DFT results

clean m-ZrO$_2$(001), surface O atom (bonded to H and 2 Zr; donating an H bond to O; 0.1 Å above the adsorbate-free surface's top heavy atom) beside reacted acetylacetone (enol) (split into C5H7O2 (on Zr) and H (on O)), adsorption density 0.93 nm⁻² by r2SCAN+rVV10 (remark: the surface is metastable, as it has a lower form; other products may be lower) -> O–H bond length 0.98 angstrom, d$_{min}$(O–Zr) 2.09 angstrom, longest O–Zr bond length 2.24 angstrom, H···O distance of the donated hydrogen bond 1.79 angstrom
bare Pd(111), O atom (bonded to H and C, and to Pd of the surface) of intact adsorbed iPrOH, coverage 0.95 per nm² by r2SCAN+rVV10 -> O–H bond length 0.97 angstrom, O–C bond length 1.45 angstrom, distance from adsorbate O to the bonded surface Pd atom 2.30 angstrom, z − z(top heavy atom of the adsorbate-free surface) 2.3 angstrom
beta-Si$_3$N$_4$ (10$\bar{1}$0) (clean surface), O atom (bonded to H and C, and to Si of the surface) of intact adsorbed MeOH, adsorption density 0.76 nm⁻² by r2SCAN+rVV10 -> O–H bond length 0.97 angstrom, O–C bond length 1.48 angstrom, distance from adsorbate O to the bonded surface Si atom 1.82 angstrom, z − z(top heavy atom of the adsorbate-free surface) 2.0 angstrom
pristine bixbyite-type Y$_2$O$_3$(111), surface O atom (bonded to H and 3 Y; 0.2 Å above the adsorbate-free surface's top heavy atom) beside reacted MeOH (split into CH3O (on Y) and H (on O)), adsorption density 0.52 nm⁻² by r2SCAN+rVV10 (remark: other products may be lower) -> O–H bond length 0.96 angstrom, d$_{min}$(O–Y) 2.40 angstrom, longest O–Y bond length 2.45 angstrom
OH-terminated α-cristobalite SiO$_2$(101) bearing 4.9 single Si–OH groups per square nanometer, surface O atom (bonded to H and Si, and to Sr of the adsorbate; 0.1 Å above the adsorbate-free surface's top heavy atom) beside intact adsorbed Sr(C5Me5)2, adsorption density 0.61 nm⁻² by r2SCAN+rVV10 (remark: at best metastable, as a reacted form is lower) -> O–H bond length 0.97 angstrom, O–Si bond length 1.64 angstrom, bond length between surface O and adsorbate Sr 2.97 angstrom
amorphous Al$_2$O$_3$ bearing 7.2 OH groups per square nanometer, surface O atom (bonded to H and Al, and to Hf of the adsorbate; level with the adsorbate-free surface's top heavy atom) beside intact adsorbed Hf(OtBu)4, adsorption density 0.45 nm⁻² by r2SCAN+rVV10 (remark: one small patch, and a learned potential made the glass; the surface is metastable, as it has a lower form; partly dissociated, with a bond stretched by over 18%; a bond of the surface opens) -> O–H bond length 0.96 angstrom, O–Al bond length 1.75 angstrom, bond length between surface O and adsorbate Hf 2.33 angstrom
hydroxylated hexagonal La$_2$O$_3$(0001) (10.0 OH/nm²), O atom (in C6H17HfN2O; bonded to H and Hf, and to La of the surface; accepting an H bond from O) of the adsorbed product of the step O-Hf(NEtMe)3* + H2O → O-Hf(NEtMe)2(OH)* + HNEtMe (earlier: Hf(NEtMe)4 binds at O-H and loses NEtMe as HNEtMe), adsorption density 0.83 nm⁻² by r2SCAN+rVV10 (remark: one of several forms of this termination; the surface is metastable, as it has a lower form; the product may have lower forms) -> O–H bond length 0.96 angstrom, O–Hf bond length 2.08 angstrom, distance from adsorbate O to the bonded surface La atom 2.94 angstrom, H···A contact length of the accepted hydrogen bond (D = O) 2.02 angstrom, z − z(top heavy atom of the adsorbate-free surface) 1.3 angstrom
hydroxylated ($\bar{1}$11) surface of monoclinic HfO$_2$ with 2.3 terminal and 2.3 bridging OH groups per nm², surface O atom (bonded to H and Hf, and to Ta of the adsorbate; donating an H bond to O; 0.6 Å above the adsorbate-free surface's top heavy atom) beside reacted Ta(NtBu)(NEt2)3 (turned into C16H40N4Ta (with H from the slab, on O)), adsorption density 0.57 nm⁻² by r2SCAN+rVV10 (remark: other products may be lower) -> O–H bond length 0.97 angstrom, O–Hf bond length 2.15 angstrom, bond length between surface O and adsorbate Ta 2.21 angstrom, H···O distance of the donated hydrogen bond 1.85 angstrom
GaN(0001) surface with 3/4 of the topmost Ga atoms terminated by OH and the remaining 1/4 by H$_2$O, surface O atom (bonded to H and Ga, and to In of the adsorbate; donating an H bond to O; level with the adsorbate-free surface's top heavy atom; one of 2 alike) beside the adsorbed product of the step O-H* + InMe3 → O-InMe2* + CH4, adsorption density 0.95 nm⁻² by r2SCAN+rVV10 (remark: the slab has an unscreened polarization field; the surface is metastable, as it has a lower form; the product may have lower forms) -> O–H bond length 0.99 angstrom, O–Ga bond length 1.88 angstrom, bond length between surface O and adsorbate In 2.19 angstrom, H···O distance of the donated hydrogen bond 1.78 angstrom
clean Pt(111), O atom (bonded to H and C, and to Pt of the surface) of intact adsorbed iPrOH, adsorption density 0.94 nm⁻² by r2SCAN+rVV10 -> O–H bond length 0.97 angstrom, O–C bond length 1.47 angstrom, distance from adsorbate O to the bonded surface Pt atom 2.26 angstrom, z − z(top heavy atom of the adsorbate-free surface) 2.3 angstrom